Computed values

When a neutral S vacancy (site 2 of 4) in Cd5MgS4Te2 (Cm) (36-atom cell) is calculated with M06-2X, the calculated maximum bandgap in the neighbourhood of the Fermi energy is 4.340 eV and the calculated energy of the lowest unoccupied state relative to the highest occupied state is 4.340 eV.
We ran LDA on a sheet of Sb4Se3Te3 (remark: doubtful) and found that its CBM depth below vacuum is 4.95 eV.
When a neutral Nb vacancy in Mn3Nb6O11 (P-3m1) (40-atom cell) is calculated with HSE06 (remark: not the ground state), the calculated maximum bandgap in the neighbourhood of the Fermi energy is 0.492 eV, the calculated energy of the lowest unoccupied state relative to the highest occupied state is 0.492 eV, the total spin moment per cell is 29 μB and the max. atomic spin moment m_s is 4.409 μB.
We ran LDA on a substitutional Sc impurity at the Cu site (site 1 of 2) in AsCu3Se4 (I-42m) (1 in 12) and found that its density of states within about 0.4 eV of the Fermi energy is 0.439 states/eV per atom.
We ran optB88-vdW on Ge2HfTa2 (P4/mbm) (remark: doubtful: it includes the strain energy of another functional's geometry) and found that its enthalpy of formation is -0.31 eV per atom.
We ran PBEsol on CdMgS2SeZn (C2) and found that its enthalpy of formation is -0.89 eV per atom.
When the AlAu (001) surface (P4/nmm) (10.5 Å film) is calculated with WC, the surface energy σ is 0.97 J/m2.
We ran r2SCAN on Ga2LaSc (P4/mmm) and found that its unit-cell parameter a is 3.551 angstrom and its unit-cell edge length c is 7.121 angstrom.
When Ge5SnV3 (C2) is calculated with r2SCAN, the polycrystalline shear wave velocity is 3.529 km/s and the Debye temperature from elastic wave velocities is 468.2 K.
We ran PBEsol on the Pd2Sn2Y (100) surface (P4/nmm) (4.4 Å film) and found that its surface energy σ is 0.95 J/m2.
We ran HSE06 on the MoPdTa2 (110) surface (P4/mmm) (4.6 Å film) and found that its density of states within about 0.2 eV of the Fermi energy is 0.782 states/eV per atom.
When a neutral Al vacancy (site 1 of 3) in Y2Au3Al4Sn (P-4m2) (40-atom cell) is calculated with MS0, the density of states within about 0.4 eV of the Fermi energy is 0.365 states/eV per atom.
We ran PBEsol on the As4Ca3Zn2 (010) surface (C2/m) (8.2 Å film) and found that its surface energy σ is 0.90 J/m2.
We ran LDA on the Al3Ir (0001) surface (P6_3/mmc) (3.9 Å film) and found that its work function φ is 3.67 eV.
When a (11-20) slab of AlHSiSr (about 8 Å thick, with Br for the outermost H) is calculated with HISS, the calculated E_g (direct) is 1.535 eV.
When Al substituting for Zn (next to 4 Te) in Zn3STe2 (C222) (1 in 12) is calculated with r²SCAN+D3(BJ) (remark: doubtful: it includes the strain energy of another functional's geometry), the substitutional energy is 1.06 eV.
When ZrTi5BSb2 (Amm2) is calculated with PET-OMat-S (machine-learned potential), the enthalpy of formation is -0.54 eV per atom.
When the B4CaNb (11-20) surface (P6/mmm) (7.7 Å film) is calculated with r2SCAN, the average nearest-neighbor distance is 2.001 angstrom, the distance between the top and bottom atomic planes of the slab is 7.254 angstrom and the closest atom–atom distance is 1.653 angstrom.
When YMnFeGe2 (I-4m2) is calculated with HSE06, the calculated band gap is 0.00 eV.
We ran v2-sregTM on the Ag2CuMg (100) surface (I-4m2) (9.8 Å film) and found that its density of states within about 0.2 eV of the Fermi energy is 0.366 states/eV per atom.
We ran LDA on the Ir8Ti (110) surface (I4/mmm) (5.7 Å film) and found that its density of states within about 0.2 eV of the Fermi energy is 1.274 states/eV per atom.
We ran PBEsol+D3(BJ) on the PdSnU (10-10) surface (P6_3/mmc) (12.8 Å film) and found that its calculated band gap is 0.00 eV. When bulk PdSnU (CaIn2 type, P63/mmc) is measured, the band gap is 0 eV (a metal, no gap).
When a substitutional Te impurity at the S site (site 2 of 2) in ordered CdS0.5Se0.5 (Pmm2) (1 in 6) is calculated with r2SCAN, the substitutional energy is 0.62 eV.
We ran SevenNet-l3i5 (machine-learned potential) on HfKO3 (C2/c) and found that its enthalpy of formation is -2.57 eV per atom.